Calculated properties

a mean-field microkinetic model on r2SCAN+rVV10//rev-vdW-DF2 (worse than guessing on published processes) predicts that Rh-on-Rh(111) thermal ALD (Rh(C5H5)(C2H4)2 → HI → H₂) (doses: 10 Pa for 2 s then 100 Pa for 10 s then 100 Pa for 10 s, with 5 s purges) (remark: this model missed its lab check; the model has no sink for the precursor's carbon, so any that stays limits growth; the slab's lower magnetic state isn't used; no growth of Rh; that may be false, as this functional puts deposition too far uphill; not yet steady) has a net GPC (Rh, 100 °C) of 0.0084 atoms/nm².